Q: What does r²SCAN give for rhombohedral Rh4CuAl3 (space group No. 166) (+1% uniaxial strain along [1-100], other dimensions held)?
A: The density of electronic states g(E) within roughly 0.2 eV on either side of the Fermi level is 0.350 states/eV per atom, the elastic strain energy is 1.423 meV per atom and the tension-positive uniaxial stress is 3.506 GPa.